Calculated properties

When a Ga atom (bonded to 4 O and 1 H; to 4 O without the defect; 1.88 Å from the defect) at interstitial H (charge -1; as H on metal; nearest metals In at 1.7 Å, Ga at 1.9 Å, Ga at 2.9 Å, In at 3.4 Å and In at 3.5 Å) in amorphous InGaZnO₄ is calculated with r²SCAN (remark: not checked against measurements; a learned potential made the glass; usually not the lowest form at this charge; without the cell's charged background, about 0.2 eV higher per unit of positive charge; with the core hole its sign may differ), the initial-state Ga 1s core-level binding energy shift relative to the Ga average in the defect-free film is -0.13 eV and the defect-induced initial-state shift in the Ga 1s binding energy of the same atom is -0.17 eV.